Simulation summary

Q: What does r2SCAN+rVV10 give for Cl adatom on a bare Cu(100) slab (coverage 0.99 per nm²)?
A: The shortest bond from adsorbate Cl to surface Cu is 2.45 Å.